First-principles data

At the rev-vdW-DF2 level, the reaction RhF6* → RhF5* + F* on Rh(111) precovered with 9.9 F per nm² (1.01 nm² cell) shows a transition-state Rh–F bond length for the bond being broken of 2.90 Å, a magnitude of the imaginary frequency at the transition state in the rigid-slab approximation of 34 cm-1, a net Bader charge of the adsorbate at the transition state of -1.12 e and a zero-point energy contribution to the forward activation barrier of -0.02 eV.